With optB88-vdW on rev-vdW-DF2 geometries, we obtain for an ordered monolayer of the thiol C10H5F17S (R-SH → RS* + ½ H2, R = 1H,1H,2H,2H-perfluorodecyl) on bare Cu(100) (3.16 molecules per nm², 1 per cell) (remark: this kind of calculation missed its lab check; without the metal adatoms that real thiolates bind; such changes were mostly too negative; noisy by about 0.05 eV) a change in work function on coating of 0.18 eV.

With r2SCAN+rVV10 on rev-vdW-DF2 geometries, we obtain for an ordered monolayer of the phosphonic acid C18H39O3P (R-PO(OH)2 → RPO3H* + H*, R = octadecyl, H* on a surface anion) on bare monoclinic HfO2(001) substrate (Γ = 3.79 molecules nm⁻², 1/cell) (remark: this kind of calculation missed its lab check; such changes were mostly too negative) a change in work function on coating (the step in the vacuum level, with no band bending) of -1.54 eV.

With optB88-vdW on rev-vdW-DF2 geometries, we obtain for an ordered monolayer of the thiol C11H24S (R-SH → RS* + H*, R = undecyl, H* on a surface anion) on anatase-type TiO2 with a clean exposed (101) plane (Γ = 3.45 molecules nm⁻², 2/cell) (remark: this kind of calculation missed its lab check; such changes were mostly too negative; protons moved, so the layer isn't quite the equation's product) a change in work function on coating (the step in the vacuum level, with no band bending) of -1.10 eV.

With r2SCAN+rVV10 on rev-vdW-DF2 geometries, we obtain for an ordered monolayer of the thiol C11H24OS (R-SH → RS* + ½ H2, R = 11-hydroxyundecyl) on pristine Ru(0001) (Γ = 4.54 molecules nm⁻², 2/cell) (remark: this kind of calculation missed its lab check; such changes were mostly too negative) a change in work function on coating of -2.20 eV.

Calculations on an ordered monolayer of the thiol C11H25NS (R-SH → RS* + H*, R = 11-aminoundecyl, H* on a surface anion) on pristine α-Al2O3(0001) (Γ = 3.41 molecules nm⁻², 2/cell) with BEEF-vdW on rev-vdW-DF2 geometries (remark: this kind of calculation missed its lab check; such changes were mostly too negative) yield a change in work function on coating (the step in the vacuum level, with no band bending) of 1.41 eV.

With optB88-vdW on rev-vdW-DF2 geometries, we obtain for an ordered monolayer of the thiol C2H6S (R-SH → RS* + ½ H2, R = ethyl) on pristine TiN(100) (Γ = 3.2 molecules nm⁻², 2/cell) (remark: this kind of calculation missed its lab check; such changes were mostly too negative; noisy by about 0.05 eV) a change in work function on coating of 0.79 eV.

Calculations on an ordered monolayer of the sulfonic acid C12H26O3S (R-SO3H → RSO3* + ½ H2, R = dodecyl) on pristine W(110) (Γ = 4.04 molecules nm⁻², 2/cell) with r2SCAN+rVV10 on rev-vdW-DF2 geometries (remark: this kind of calculation missed its lab check; such changes were mostly too negative) yield a change in work function on coating of -3.42 eV.

Calculations on an ordered monolayer of the phosphonic acid C4H11O3P (R-PO(OH)2 → RPO3* + H2, R = butyl) on pristine Mo(110) (Γ = 4.09 molecules nm⁻², 2/cell) with rev-vdW-DF2 (remark: this kind of calculation missed its lab check; such changes were mostly too negative) yield a change in work function on coating of -1.43 eV.

Calculations on an ordered monolayer of the thiol C8H18S (R-SH → RS* + ½ H2, R = octyl) on pristine Ir(111) (Γ = 4.49 molecules nm⁻², 2/cell) with optB88-vdW on rev-vdW-DF2 geometries (remark: this kind of calculation missed its lab check; such changes were mostly too negative; noisy by about 0.05 eV) yield a change in work function on coating of -2.06 eV.

With r2SCAN+rVV10 on rev-vdW-DF2 geometries, we obtain for an ordered monolayer of the alcohol C8H18O (R-OH → RO* + H*, R = octyl, H* on a surface anion) on pristine Cu2O(111) (Γ = 4.84 molecules nm⁻², 3/cell) (remark: this kind of calculation missed its lab check; such changes were mostly too negative; a non-stoichiometric surface may be more stable; not every molecule is bonded to the surface; protons moved, so the layer isn't quite the equation's product; includes a rearrangement of the surface) a change in work function on coating (the step in the vacuum level, with no band bending) of -1.80 eV.

With r2SCAN+rVV10 on rev-vdW-DF2 geometries, we obtain for an ordered monolayer of the alkyne C10H18 (R-C≡CH → RCC* + ½ H2, R = octyl) on pristine Co(0001) (Γ = 3.81 molecules nm⁻², 1/cell) (remark: this kind of calculation missed its lab check; such changes were mostly too negative) a change in work function on coating of -1.31 eV.

With optB88-vdW on rev-vdW-DF2 geometries, we obtain for an ordered monolayer of the alkene C8H8 (Si-H* + R-CH=CH2 → Si-CH2CH2R*, R = phenyl) on (2×1)-reconstructed Si(100) surface with each dimer atom capped by a single H (Γ = 3.38 molecules nm⁻², 2/cell) (remark: this kind of calculation missed its lab check; such changes were mostly too negative) a change in work function on coating (the step in the vacuum level, with no band bending) of -0.48 eV.

With rev-vdW-DF2, we obtain for an ordered monolayer of the amine C6H7N (R-NH2 → RNH2*, R = phenyl) on bare monoclinic WO3(001) substrate (Γ = 1.84 molecules nm⁻², 1/cell) (remark: this kind of calculation missed its lab check; such changes were mostly too negative) a change in work function on coating (the step in the vacuum level, with no band bending) of -1.06 eV.